B3LYP-D4/C-PCM predicts that aqueous SiF3-OSO2OH (before any attack on the bond shown by the dash) has a Si–O(leaving group) distance of 1.633 angstrom.

DFT (r2SCAN) predicts that B substituting for Si at the coincidence interface of tetragonal WSi2(110) with N-terminated TiN(111) (preferred site, area per solute 0.71 nm², surface cell ratio 4:9, relative rotation 0.2°, residual TiN strain 1.2% / 0.4%) (remark: an idealized interface, with no sites tried inside the TiN) has a closest B-N separation at the solute atom of 1.35 angstrom, a Bader charge of the B solute of 0.86 e, a Hirshfeld magnetic moment of the B solute of 0.00 μB and a Voronoi cell volume of the B solute of 16.5 Å3.

rev-vdW-DF2 with HSE06 band edges gives a Sb dopant on a Zn site (Sb_Zn) in indium gallium zinc oxide (ZnInGaO4) (R3m) (using elemental reference phases for the atomic chemical potentials) (remark: an unsure finite-size correction; not checked against measurements) a formation energy with the Fermi level at midgap of -0.07 eV and a ground-state defect charge for E_F − E_V = E_g/2 of 3 e.

DFT-PBEsol gives tetragonal (P42/nmc) Hf0.5Zr0.5O2 with La on 6.25% of the cation sites, Si on 3.12% of the cation sites and compensating vacancies on 1.56% of the O sites (stress-free, one quasi-random Zr15Hf14La2SiO63 cell) (remark: the same calculation in r2SCAN+rVV10 missed its lab check) an energy referenced to the polar Pca21 structure of -23.0 meV per formula unit.

transition-state theory on r2SCAN+rVV10 gives tetrakis(dimethylamido)hafnium adsorbed on a full inhibitor layer of acetic acid (bound by AcOH → C2H3O2* + ½ H2; 7.4 per nm²) on clean W(110) (10 Pa gas pressure, 1.48 nm² cell) (remark: not checked against measurements; with estimated vibrations) a common logarithm of the fraction of sites occupied by the intact molecule at equilibrium at 250 °C, disregarding reactions of -10.3.

ωB97M-V//ωB97X-D3(BJ) gives the gas-phase reaction HfI4 + C6H5OH → Hf(OC6H5)I3 + HI (second reactant: a molecular model of a phenolic hydroxyl; surface modeled: an oxidised carbon mask, or a resist) (remark: not checked against measurements) an activation enthalpy at 298 K relative to the separated reactants on the singlet surface of 9.6 kJ/mol.

rev-vdW-DF2 gives surface-bound CH3CH2CH2CH on silicon-terminated C54-TiSi2(111) (remark: this method missed its lab check) a formation energy referenced to gas-phase CH4 and H2 of 2.60 eV.

HSE06 ΔSCF on r2SCAN geometries predicts that a P vacancy (V_P) in zinc-blende indium phosphide (F-43m) (charge +1, atom: In with 3 P at 2.60 to 2.65 Å and 1 In at 3.27 Å, 2.1 Å from the defect) (remark: such values missed their lab check, which had only other elements; one k-point can split like atoms by about 0.3 eV) has an In 3d binding energy shift with respect to the pristine bulk of 0.21 eV.

DFT-PBEsol gives polar orthorhombic (Pca21) ZrO2 with Sc on 6.25% of the cation sites and compensating vacancies on 1.56% of the O sites ((111)-oriented film at +2% epitaxial strain, biaxial, one Zr30Sc2O63 special quasirandom structure, uniform switching in which polar layers become spacers and vice versa) (remark: not checked against measurements) a transition-state energy for polarization switching, relative to the initial polar state of 18.0 meV per formula unit, a ΔE between final and initial polarization states, E_final − E_initial, with dopants kept on their original sites of 5.9 meV per formula unit and a P_s along c (ΔP/2) of 43.4 μC/cm².

HSE06//r2SCAN+rVV10 gives initially bare α-Al2O3(0001), after replacing 7.3 O per nm² by 2 Cl each (1.37 nm² cell) (remark: a rebuilt layer, which a real surface needn't reach) a shift of the vacuum level from the unmodified surface, relative to the potential deep in the slab of 3.85 eV.

transition-state theory on optB88-vdW//r2SCAN+rVV10 gives the reaction RuCpEt(CO)2 → RuC9H10O2* (in which the surface's Si-N bond parts; RuCpEt(CO)2 = dicarbonyl(cyclopentadienyl)(ethyl)ruthenium) at a full inhibitor layer of acetylacetone (enol) (bound by Hacac + NH2* → C5H7O2* + NH3; 3.4 per nm²), less one molecule per cell, on a-Si3N4 with an areal density of 4.3 per nm² for NH2 and 4.3 per nm² for NH (10 Pa gas pressure, 1.16 nm² cell) (remark: not checked against measurements; its edge-sharing tetrahedra may be unusually reactive; one patch of a glass that a learned potential made; the product can fall back, so it assumes a further step that takes 1 s; the slab has a lower form; with estimated vibrations) a log10(r_net / s⁻¹) per site at 150 °C, competing reactions neglected of -23.0, a log10(r_net / s⁻¹) per site at 250 °C, competing reactions neglected of -21.5 and a log10(r_net / s⁻¹) per site at 350 °C, competing reactions neglected of -20.6.

HSE06 on r2SCAN geometries gives the Si recoil in silicon carbide (SiC) (P6_3mc) (single 67.5 eV recoil event, 4H structure, one of the nonequivalent lattice sites, 4-fold coordinated by C, 192-atom simulation cell, T = 0 K, initial velocity along [-0.2 -0.8 1 0.35] at 54° to a nearest-neighbor direction, aimed 0.7 Å wide of the Si atom 4.3 Å ahead) (remark: not checked against measurements) a stored defect energy after relaxation of 17.83 eV.

r2SCAN-D4//ωB97X-D3(BJ) predicts that the gas-phase dissociative electron attachment e⁻ + EtPO3H2 → PO(OH)2 + C2H5⁻ (parent molecule: ethylphosphonic acid) (remark: not checked against measurements) has a reaction threshold energy from thermochemistry at 0 K of 3.92 eV.

r2SCAN on HSE06 geometries gives a vacancy of O next to a vacancy of O in wurtzite ZnO (P63mc) (charge +1, spin 1/2, about C1 symmetry, nucleus: O with 4 Zn at 1.93 to 2.01 Å, 3.22 Å from the atom with the most spin) (remark: this charge is never the stable one) a nuclear quadrupole coupling constant of ¹⁷O of -0.79 MHz and a Voronoi spin population of the atom of 0.029 electrons.

r2SCAN+rVV10 with HSE06 band edges predicts that interstitial Cu (Cu_i) in zinc-blende indium antimonide (remark: a lower state may be missing; this method missed its lab check) has a highest thermodynamically stable charge state of 1 e and a minimum stable charge q_min of 0.00 e.

PBEsol on r2SCAN+rVV10 geometries predicts that a free-standing (100) film of 6 cation layers cut from polar orthorhombic (Pca21) Hf0.5Zr0.5O2 (polar axis c, Hf and Zr in alternate planes, with 1 H2O taken up on each face per 26 Å² cell) (remark: not checked against measurements; sensitive to the arrangement of H) has a vacuum level offset ΔE_vac (positive polar face minus negative polar face) of -0.18 eV.

r2SCAN+rVV10//rev-vdW-DF2 predicts that the elementary step CH2C(CH)CH2* + * → CH2C(C)CH2* + H* on Ru(10-11) (remark: the same calculation in rev-vdW-DF2 missed its lab check) has an activation barrier relative to the adsorbed reactant of 0.23 eV.

harmonic transition-state theory on optB88-vdW//rev-vdW-DF2 gives breakdown of RhH(CO)4 already adsorbed on rhodium (111) into RhH(CO)3* and CO* (remark: the same calculation in rev-vdW-DF2 missed its lab check on barriers; a bond is so stretched that an adsorbate may be little more than its pieces; the barrier may be far too high, as the path may not begin at the reactant's lowest pose; it probably has a faster way to split) a log10 of the rate constant of the forward reaction in s⁻¹ at 200 °C of 9.0, a log10 of the rate constant of the forward reaction in s⁻¹ at 300 °C of 9.6 and a log10 of the rate constant of the forward reaction in s⁻¹ at 400 °C of 10.1.

r2SCAN on r2SCAN+rVV10 geometries gives reacted SiCl4 (split into Cl3H2NSi (with NH2 from the slab, with no bond to the surface) and Cl (on Al)) on AlN(0001), with NH2 on three in four of the top Al atoms and NH3 on the rest (coverage 1.00 per nm²) (remark: the slab has an unscreened polarization field; other products may be lower) a vacuum-level shift upon adsorption (vs. the adsorbate-free surface) of 0.94 eV.

ωB97M-V//ωB97X-D3(BJ) gives the gas-phase dissociation SiMe3⁻ → SiMe2⁻ + CH3 (remark: not checked against measurements) an E_diss at 0 K of 3.18 eV.

rev-vdW-DF2//r2SCAN+rVV10 predicts that tricarbonyl(1,3-cyclohexadiene)ruthenium adsorbed on a full inhibitor layer of bis(dimethylamino)dimethylsilane (bound by SiMe2(NMe2)2 + H* → SiC4H12N* + C2H7N; 2.1 per nm²), less one molecule per cell, on amorphous SiO2 with 4.1 OH per nm² (1.45 nm² cell) (remark: not checked against measurements; one patch of a glass that a learned potential made; the reference layer relaxed to a lower form; the slab has a lower form) has an energy of molecular adsorption, with negative values meaning bound of -0.63 eV.

ωB97X-D3(BJ) predicts that gaseous NbF3 (name: niobium trifluoride) (remark: a ground state's spin is unsure) has a harmonic vibrational frequency of mode 1 of 6 (ascending order) of 54 cm-1, a harmonic vibrational frequency of mode 2 of 6 (ascending order) of 118 cm-1, a harmonic vibrational frequency of mode 3 of 6 (ascending order) of 176 cm-1, a harmonic vibrational frequency of mode 4 of 6 (ascending order) of 594 cm-1, a harmonic vibrational frequency of mode 5 of 6 (ascending order) of 660 cm-1 and a harmonic vibrational frequency of mode 6 of 6 (ascending order) of 707 cm-1.

CCSD(T)//ωB97X-D3(BJ) predicts that the gas-phase dissociative ionization e⁻ + Zr(NH2)2(NMe2) → Zr(NH2)2⁺ + NMe2 + 2 e⁻ (remark: not checked against measurements) has a reaction threshold energy from thermochemistry at 0 K of 10.16 eV.

harmonic transition-state theory on r2SCAN+rVV10//rev-vdW-DF2 predicts that the reaction N2H4* → 2 NH2* on Ir(111) precovered with 1.2 (MeCp) per nm² (1.61 nm² cell) (remark: the same calculation in rev-vdW-DF2 missed its lab check on clean surfaces' barriers) has a log10 of the rate constant of the forward reaction in s⁻¹ at 200 °C of 9.2, a log10 of the rate constant of the forward reaction in s⁻¹ at 300 °C of 9.7, a log10 of the rate constant of the forward reaction in s⁻¹ at 400 °C of 10.0 and a log10 k_b (s⁻¹ per site, unit coverages) at 300 °C of -0.2.

scalar-relativistic r2SCAN predicts that the Mg + Al system (two neutral atoms in free space) (most stable electronic state found) has an energy of the next electron configuration found above the lowest at 0.7 Å separation of 0.32 eV, an energy of the next electron configuration found above the lowest at 0.8 Å separation of 0.72 eV, an energy of the next electron configuration found above the lowest at 0.9 Å separation of 0.90 eV, an energy of the next electron configuration found above the lowest at 1 Å separation of 0.98 eV, an energy of the next electron configuration found above the lowest at 1.8 Å separation of 0.59 eV and an energy of the next electron configuration found above the lowest at 2 Å separation of 0.13 eV.

r2SCAN + Boltzmann transport gives φ-AgIn2 (I4/mcm) (remark: this method missed its lab check) an electron-phonon resistivity at 295 K along [100] of 12.5 μΩ-cm, an electron-phonon resistivity at 295 K along [001] of 13.8 μΩ-cm and an average electrical resistivity over crystal directions at 295 K, phonon scattering only of 12.9 μΩ-cm.

r2SCAN+rVV10 gives SOCl2 adsorbed on bare Mo(110) (coverage 0.89 per nm², reacted: split into S (on Mo), O (on Mo) and 2 × Cl (on Mo), 1 S-O and 2 S-Cl bonds opened) an E_c^nl contribution to E_ads of -0.57 eV.

hybrid DFT (HSE06) gives interstitial H near the interface of Al2SiO5 on GaN(0001) (5.1 Å into the GaN from interface 2, the N face, (000-1), of GaN against Al2SiO5, bonded to 1 Ga + 1 N at charge +1, bonded to 3 Ga at charge -1) (remark: one site in one model; one charge is only metastable; this method missed its lab check; includes rebonding) an ε_vert(0→+1) − E_VBM(GaN) of -0.03 eV, a Franck-Condon relaxation energy in charge state +1 after the vertical transition from 0 of 3.67 eV and a mass-weighted displacement ΔQ between charge states +1 and 0 of 7.0 amu^½ Å.

hybrid DFT (HSE06) predicts that a Ga self-interstitial (Ga_i) in monoclinic gallium oxide (charge +2, spin 1/2, about Cs symmetry, nucleus: O with 4 Ga at 1.90 to 2.17 Å, 2.93 Å from the atom with the most spin) (remark: this charge is never the stable one) has a N_p↑ − N_p↓ in the atom's PAW sphere of 0.047 electrons.

DFT-PBEsol predicts that wurtzite AlN:Zr with 6.25% cation-site substitution and 2.08% of cation sites vacant for charge compensation ((0001) film, -2% biaxial strain, one Al44Zr3N48 SQS, single-domain) (remark: not checked against measurements) has a stiffness tensor element c11 of 370 GPa, a stiffness tensor element c12 of 163 GPa, a stiffness tensor element c13 of 116 GPa, a stiffness tensor element c33 of 321 GPa and a stiffness tensor element c44 of 94 GPa.

CCSD(T)//ωB97X-D3(BJ) predicts that the gas-phase dissociative electron attachment e⁻ + MnH → Mn + H⁻ (remark: not checked against measurements; a ground state's spin is unsure) has a reaction threshold energy from thermochemistry at 0 K of 0.84 eV.

PW6B95-D3(BJ)//ωB97X-D3(BJ) gives the gas-phase silylation Ir(MeCp)(chd) + SiH4 → Ir(SiH3)(chd) + MeCpH (MeCpH: 1-methylcyclopentadiene, chd: 1,3-cyclohexadiene) (remark: not checked against measurements; the saddle lies below the separated products; part of the path wasn't followed, so the barrier may be higher) an activation enthalpy at 298 K relative to the separated reactants on the singlet surface of 107.4 kJ/mol.